According to RPBE on r²SCAN geometries, Be_Ir in IrO2 (No. 136) (element-rich limits at μi = μi(pure element) or where a vacancy formation energy reaches zero, other compounds neglected) (remark: not checked against measurements) has a dissolution energy of Be from bulk Be (Ir-rich) of -2.59 eV and a dissolution energy of Be from bulk Be (O-rich) of -4.42 eV.

At the DFT-r2SCAN level, Nb_Si in Ni2Si (No. 62) (remark: not checked against measurements) shows a solution energy of Nb relative to bulk Nb and bulk Si of 1.86 eV.

At the RPBE on rescaled r²SCAN geometries level, interstitial O in Ti2AlN (P63/mmc) (most stable site, O next to 3 Al and 2 Ti, O taken from H2O with release of H2) (remark: not checked against measurements) shows a solution energy E_sol excluding zero-point energy of -0.66 eV and a heat of solution with the ZPE correction calculated in r2SCAN of -0.87 eV.

According to HSE06 on r²SCAN geometries, an extra Al atom in amorphous GeS2 (charge +3, Fermi level at mid-gap, mean over cells' lowest sites) (remark: not checked against measurements; a learned potential made the glass; the guest binds to a flaw of the glass in some cells) has a solution energy referenced to the isolated Al atom of -2.75 eV.

At the DFT-r2SCAN level, Na on Nb's site in Nb2N (P-31m) (remark: not checked against measurements) shows a solution energy of Na relative to bulk Na and bulk Nb of 2.50 eV.

At the RPBE on r²SCAN geometries level, Sn_Si in ZrSi2 (No. 63) (most stable of the symmetry-inequivalent sites) (remark: not checked against measurements) shows a solution energy of Sn relative to bulk Sn and bulk Si of 0.69 eV.

According to optB86b-vdW on r²SCAN geometries, interstitial Mo in V2AlC (P63/mmc) (remark: not checked against measurements; it pushes an atom of Al off its site) has a dissolution energy of Mo, referenced to bulk Mo of 4.30 eV.

According to optB86b-vdW on r²SCAN geometries, Ag_Ir in IrSi (No. 62) (remark: not checked against measurements) has a solution energy of Ag relative to bulk Ag and bulk Ir of 1.31 eV.

According to PBEsol on rescaled r²SCAN geometries, O at a vacancy trap on the C sublattice of Ti3SiC2 (No. 194) (O neighboring 6 Ti, incl. C vacancy formation, μ_O from H2O with H2 as product, μ_C from pure C) (remark: not checked against measurements) has a solution energy E_sol excluding zero-point energy of -1.01 eV and a heat of solution with the ZPE correction calculated in r2SCAN of -1.23 eV.

According to DFT-r2SCAN, Sc_Mo in MoN (No. 62) (element-rich limits at μi = μi(pure element) or where a vacancy formation energy reaches zero, other compounds neglected) (remark: not checked against measurements; the perfect host can distort, which makes this less sure) has a dissolution energy of Sc from bulk Sc (Mo-rich) of -2.52 eV and a dissolution energy of Sc from bulk Sc (N-rich) of -3.55 eV.

According to DFT-r2SCAN, Ag_i in NbN (No. 187) (remark: not checked against measurements; a lower, disordered structure isn't counted) has a dissolution energy of Ag, referenced to bulk Ag of 13.53 eV.